1. CaAu2Zn4 (#136): r2SCAN average atomic basin volume of calcium from Bader analysis 13.7 Å3, average atomic basin volume of gold from Bader analysis 26.2 Å3, average atomic basin volume of zinc from Bader analysis 14.6 Å3
2. Y6O5F8 (#1): r2SCAN effective mass of electrons (20° from the normal to the a–c plane) 0.79 m0, electron effective mass m_e* at 15° to [10−1] 0.98 m0, electron effective mass m_e* at 15° to [111] 1.1 m0
3. Cs4Zr3Se14 (#15): r2SCAN+rVV10 closest Se–Se contact distance 2.38 Å, minimum zirconium–selenium bond distance d_min 2.57 Å, minimum cesium–selenium bond distance d_min 3.53 Å
4. TaNbB3 (#63): r2SCAN ρλ figure of merit along the worst transport axis 14.2 ×10⁻¹⁶ Ω m²
5. C8H2O4Br4 (C2/m): r2SCAN+rVV10 m_e* (DOS) 8.1 m0, effective density of states in the conduction band at 300 K 5.8e+20 cm^-3, E_CB2 − E_CB1 0.00 eV, hole effective mass 3.9 m0, valence-band density-of-states effective mass 4.0 m0, 300 K effective density of valence-band states N_V 2e+20 cm^-3
6. La7TcBr12 (#148): r2SCAN+rVV10 volume per atom 35.3 A^3/atom
7. Y2In3Si2 (#12): r2SCAN orbital-resolved DOS at E_F for Y 4d (eV⁻¹ per Y atom) 0.41, orbital-resolved DOS at E_F for In 5s (eV⁻¹ per In atom) 0.057, orbital-resolved DOS at E_F for In 5p (eV⁻¹ per In atom) 0.16, orbital-resolved DOS at E_F for Si 3p (eV⁻¹ per Si atom) 0.14
8. ZrTiCo2 (P4/mmm): r2SCAN calculated band-gap energy 0.00 eV
9. LiCaOCl (#186): r2SCAN effective mass of conduction electrons within the a–b plane 0.50 m0, electron effective mass along [001] 0.44 m0
10. KPH2S2 (#15): HSE06 calculated minimum direct band gap 4.68 eV, calculated band-gap energy (incl. SOC) 4.56 eV
11. Ba2CaMnO6 (#15): r2SCAN+U volume per atom 14.3 A^3/atom
12. Zr2Mn3Ir (#166): r2SCAN (remark: metallic, and in good metals electrons carry most of the heat) B/G ratio 1.42, longitudinal elastic wave velocity (v_l) 5.21 km/s, speed of sound (transverse waves) 3.14 km/s, Debye-averaged speed of sound 3.47 km/s, Debye temperature 407 K, minimal lattice thermal conductivity (k_min) 0.99 W/(m K)
13. SrSnSe2 (#11): r2SCAN band gap E_g neglecting spin-orbit coupling (r2SCAN) 0.74 eV
14. PdP2 (palladium diphosphide) (#205): r2SCAN elastic stiffness constant C11 341 GPa, elastic stiffness constant C12 58.0 GPa, elastic stiffness constant C44 77.7 GPa
15. Ta4NiIr (I422): r2SCAN calculated band-gap energy 0.00 eV
16. BaEuCu2P2 (P-3m1): HSE06 calculated band-gap energy 0.00 eV